Simulation summary

With r2SCAN+rVV10, we obtain for La4IrPtI2 (P2/m, #10) an interband contribution to ε2 at 0.5 eV of 24, an interband contribution to ε2 at 0.75 eV of 25, an interband contribution to ε2 at 1 eV of 15, an interband contribution to ε2 at 1.25 eV of 8.4, an interband contribution to ε2 at 1.5 eV of 11 and an interband contribution to ε2 at 2 eV of 7.6.

Calculations on Mg6RhAu5 (Cmmm, #65) with DFT (r2SCAN) yield an interband contribution to ε2 at 3 eV of 5.9 and an interband contribution to ε2 at 5 eV of 2.7.

Calculations on Mg3TiPd4 (P4/mmm) with DFT (r2SCAN) yield an interband contribution to ε2 at 0.5 eV of 104, an interband contribution to ε2 at 0.75 eV of 52, an interband contribution to ε2 at 1 eV of 34, an interband contribution to ε2 at 1.25 eV of 23, an interband contribution to ε2 at 1.5 eV of 18 and an interband contribution to ε2 at 2 eV of 12.

With DFT (r2SCAN), we obtain for ThB6 (Pm-3m, #221) an interband contribution to ε2 at 0.5 eV of 11, an interband contribution to ε2 at 0.75 eV of 3.4, an interband contribution to ε2 at 1 eV of 2.0, an interband contribution to ε2 at 1.25 eV of 3.5, an interband contribution to ε2 at 1.5 eV of 4.3 and an interband contribution to ε2 at 2 eV of 5.2.